DFT results

- ordered Mg<sub>0.5</sub>Cd<sub>0.5</sub>S (010) surface [No. 8], 10.2 Å slab: revTPSS calculated energy gap 2.55 eV
- Sr4SiGeO8 [Pc]: DFT-r2SCAN calculated energy gap 4.74 eV
- ordered Zn<sub>0.25</sub>Hg<sub>0.75</sub>Te [No. 215]: DFT-HSE06 calculated energy gap 0.45 eV
- RuRhZnSn [F-43m], (110) surface, 6.5 Å film: DFT-HSE06 calculated energy gap 0.00 eV